First-principles data

trigonal Fe2Ni in P-3m1, (11-20)-plane biaxial strain: -3%, cell clamped out of plane
functional: PBEsol
remark: doubtful
total magnetic moment per atom: 1.6 μB/atom

monoclinic FeNiPdPt in P2/m
functional: TM
total magnetic moment per atom: 1.1 μB/atom

orthorhombic AgCo4Cu in Amm2
functional: SOGGA
total magnetic moment per atom: 1.1 μB/atom

Gd2MoO2 in I4/mmm, on the lattice of Gd2BiO2
functional: HSE06
total magnetic moment per atom: 3.6 μB/atom

monoclinic HgMn3S2Te2 in Cm, in the unit cell of HgZn3S2Te2
functional: r2SCAN
total magnetic moment per atom: 1.9 μB/atom

Zr2TiVS8 in P-3m1
functional: r2SCAN+D3(BJ)
total magnetic moment per atom: 0.1 μB/atom

monoclinic S5SeV2Zr in Cm
functional: PBEsol+SOC
total magnetic moment per atom: 0.2 μB/atom

rhombohedral BaFeO6Sb2 in R3
functional: PBEsol
total magnetic moment per atom: 0.4 μB/atom